According to GGA-PBEsol, Sc2FeAl4Ge2 (I4/mmm) has a near-Fermi-level density of states (DOS, window half-width ≈ 0.2 eV) of 0.433 states/eV per atom, a Hill shear modulus of 58.15 GPa, a polycrystalline Young's modulus (Hill) of 146.5 GPa, a C11 of 176.7 GPa, a C12 of 62.99 GPa and a C13 of 58.74 GPa. According to GGA-PBEsol, monoclinic NbTe2 (C2/m) (+0.75% uniaxial strain along [010]) has a near-Fermi-level density of states (DOS, window half-width ≈ 0.2 eV) of 0.413 states/eV per atom, a ΔE vs. the undeformed cell of 0.367 meV/atom and a tension-positive uniaxial stress of 0.711 GPa. According to HSE, Ag5Cu3 (P2/m) (+1.6% biaxial strain in the (001) plane) has a near-Fermi-level density of states (DOS, window half-width ≈ 0.2 eV) of 0.251 states/eV per atom. According to BLYP, Ga4CoIrSc2 (Amm2) (ε_biax = -2% in the (001) plane) has a near-Fermi-level density of states (DOS, window half-width ≈ 0.2 eV) of 0.736 states/eV per atom. At the GGA-PBEsol level, Ir3Hf (Pm-3m) shows a near-Fermi-level density of states (DOS, window half-width ≈ 0.2 eV) of 0.693 states/eV per atom, a Fermi velocity averaged over the Fermi surface of 5.046 10⁵ m/s, a Hill shear modulus of 170.3 GPa, a polycrystalline Young's modulus (Hill) of 431.1 GPa, a C11 of 453.5 GPa and a C12 of 233.8 GPa. According to r²SCAN, Co2Ti3ZrGe2 (Pm) has a near-Fermi-level density of states (DOS, window half-width ≈ 0.2 eV) of 0.743 states/eV per atom. According to WC, Zn3Pt5 (Cmmm) has a near-Fermi-level density of states (DOS, window half-width ≈ 0.2 eV) of 0.550 states/eV per atom. At the HSE level, Ni4Co2AuIn3 (Pm) (+0.75% biaxial strain in the (001) plane) shows a near-Fermi-level density of states (DOS, window half-width ≈ 0.2 eV) of 0.350 states/eV per atom, a spin polarization ratio near the Fermi energy of -16.77 % and a maximum site-projected spin moment of 2.216 μ_B. According to optB88-vdW, CaSrN4 (C2) (pressurized to 6 GPa) has a near-Fermi-level density of states (DOS, window half-width ≈ 0.2 eV) of 0.420 states/eV per atom. When Fe3Pt (Cu3Au type, Pm-3m) is measured, the ordered moment is 2.7 μB (for Fe, 4.2 K, atomically ordered). At the r²SCAN level, Fe3Pt (Pm-3n) (spins 120° order) shows a near-Fermi-level density of states (DOS, window half-width ≈ 0.2 eV) of 0.984 states/eV per atom, a maximum site-projected spin moment of 2.997 μ_B and a ΔE vs. the FM-start solution of 287.2 meV per Fe atom. At the r²SCAN level, Co5AgCu (I4mm) shows a near-Fermi-level density of states (DOS, window half-width ≈ 0.2 eV) of 0.763 states/eV per atom, a spin polarization ratio near the Fermi energy of -65.23 % and a maximum site-projected spin moment of 2.018 μ_B. At the DFT-LDA level, LuScMn4C4 (F222) (+3.6% biaxial strain in the (001) plane) shows a near-Fermi-level density of states (DOS, window half-width ≈ 0.2 eV) of 0.845 states/eV per atom.